Within hybrid DFT (HSE06), a neutral P vacancy (site 2 of 2) in In6NP2As3 (P1) (24-atom cell, from the pure elements) (remark: doubtful: it includes the strain energy of another functional's geometry) is found to have an E_f of 2.34 eV.
A neutral Sc-on-Y antisite (site 2 of 2) in Y2Sc4O9 (Cm) (30-atom cell, from the pure elements) was studied in r²SCAN+D3(BJ)-ATM (remark: doubtful: it includes the strain energy of another functional's geometry), where its E_f equals 0.18 eV.
Within DFT (PBEsol), a neutral O vacancy in BaHLiO (#129) (32-atom supercell, elemental reference states) is found to have an E_f of 6.39 eV.
Within DFT (r2SCAN), a neutral Al vacancy (11-fold site) in Cu9Al4 (P-43m) (52-atom cell, Al-rich) (remark: doubtful) is found to have an E_f of 2.34 eV.
Within hybrid DFT (HSE06), a neutral Ga vacancy in Ga2Hf5Ir (#69) (32-atom supercell, elemental reference states) (remark: doubtful: it includes the strain energy of another functional's geometry) is found to have an E_f of 2.13 eV.
Within MACE-MPA-0 (machine-learned potential), neutral Sn on the Ag site in AgAu2In2Sn (#115) (24-atom supercell, elemental reference states) is found to have an E_f of -0.40 eV.
A neutral Ba interstitial in Ba2S (#129) (24-atom supercell, S-rich conditions) was studied in hybrid DFT (HSE06) (remark: doubtful: it includes the strain energy of another functional's geometry), where its E_f equals 4.48 eV.
Within PET-MAD-S 1.6 (machine-learned potential), a neutral S vacancy (site 7 of 7) in Mg4S7SeZn4 (#6) (32-atom supercell, elemental reference states) is found to have an E_f of 4.60 eV.
Within hybrid DFT (HSE06), a neutral Rh vacancy (next to 6 Rh and 8 Sc) in Sc4Rh5In (P4/mmm) (40-atom cell, from the pure elements) (remark: doubtful: it includes the strain energy of another functional's geometry) is found to have an E_f of 3.18 eV.
A neutral O vacancy (site 3 of 5) in AlLu2NbO7 (#8) (33-atom supercell, elemental reference states) was studied in hybrid DFT (HSE06), where its E_f equals 6.22 eV.
Neutral Na on the Ag site in AgF4Na (#140) (24-atom supercell, elemental reference states) was studied in TM (remark: doubtful: it includes the strain energy of another functional's geometry), where its E_f equals 0.31 eV.
Within SevenNet-l3i5 (machine-learned potential), a neutral O vacancy in OSn2Ti6 (#225) (36-atom supercell, elemental reference states) is found to have an E_f of 6.20 eV.
A neutral Hf vacancy in Cu2HfPd5 (#12) (32-atom supercell, elemental reference states) was studied in optPBE-vdW (remark: doubtful: it includes the strain energy of another functional's geometry), where its E_f equals 4.54 eV.
Neutral Cu on the Mg site in CuMg2Pt5 (#139) (32-atom supercell, elemental reference states) was studied in DFT (r2SCAN), where its E_f equals 1.86 eV.
Within hybrid DFT (HSE06), a neutral As vacancy (site 2 of 2) in As3S2TeY6 (#12) (36-atom supercell, elemental reference states) (remark: doubtful: it includes the strain energy of another functional's geometry) is found to have an E_f of 4.20 eV.
Within DFT-LDA, a neutral Ca vacancy in AgBiCa (#36) (24-atom supercell, elemental reference states) (remark: doubtful: it includes the strain energy of another functional's geometry) is found to have an E_f of 2.92 eV.